Task: estimate the DFT-r2SCAN result for BiInSb$_{2}$Te$_{6}$ (Imm2).
Answer: formation enthalpy -0.09 eV per atom

Q: What does r2SCAN+D4 give for BeHg4S4Se (R3m)?
A: The average volume per atom is 23.9 Å3/atom.

Q: What does DFT-PBEsol give for kesterite Ag$_{2}$ZnSnTe$_{4}$ ((001) plane strained biaxially by +0.75%)?
A: The min. optical phonon freq. at Γ (imag. as negative) is 30.14 cm⁻¹.

Task: estimate the DFT-r2SCAN result for LuCuSi (P6$_{3}$mc) (+3% biaxial strain in (0001), no Poisson relaxation).
Answer: average nearest-neighbor distance 2.609 angstrom, min. Si–1NN distance 2.486 angstrom and d$_{max}$ from Si to its first coordination shell 2.486 angstrom

Task: estimate the PBEsol+D3 result for ordered Mg$_{0.75}$Hg$_{0.25}$Te (P-43m) (at a pressure of 6 GPa).
Answer: calculated direct gap E$_{g}$,dir 1.707 eV

Q: What does DFT-PBEsol give for SrAg$_{5}$ (P6/mmm) (constrained to the SrMg$_{5}$ lattice)?
A: The mean density of states in a window of roughly ±0.2 eV centred on E$_{F}$ is 0.408 states/eV per atom.

Q: What does DFT-PBEsol give for MgTiRhTl (F-43m)?
A: The second-order elastic constant C$_{44}$ is 48.82 GPa and the Poisson's ratio (Voigt–Reuss–Hill average) is 0.425.

Task: estimate the DFT-PBEsol result for Au$_{3}$BiSe$_{4}$ (C2/m).
Answer: mass per unit volume 10.29 g cm⁻³, average nearest-neighbor distance 2.615 angstrom, a-axis lattice constant 10.84 angstrom, cell length b 7.840 angstrom, lattice parameter c 4.241 angstrom and lattice parameter β (conventional cell) 91.16 °